Computed values

[DFT-r2SCAN] orthorhombic Y-Au compound YAu in Cmcm, no. 63: energy of formation = -0.96 eV per atom
[DFT-r2SCAN] orthorhombic praseodymium titanium nitride PrTiN₂ in Pnma, no. 62: energy of formation = -1.67 eV per atom
[DFT-r2SCAN] skutterudite-type nickel triphosphide: energy of formation = -0.33 eV per atom [experiment: formation enthalpy -39.318 kcal/mol (298 K)]
[r2SCAN+rVV10] orthorhombic GeIrSe in Pbca, no. 61: energy of formation = -0.49 eV per atom
[DFT-r2SCAN] FeCo7 in P-6m2: energy of formation = 0.05 eV per atom
[r2SCAN+U] MnFe2GeO6 in R3: energy of formation = -1.81 eV per atom
[DFT-PBEsol] rhombohedral Na-Ca-Bi compound NaCa₃Bi₃ in R3c, no. 161: energy of formation = -0.68 eV per atom
[DFT-r2SCAN] tetragonal RuThLaNaAsO₂Te in P4/nmm, no. 129: energy of formation = -2.25 eV per atom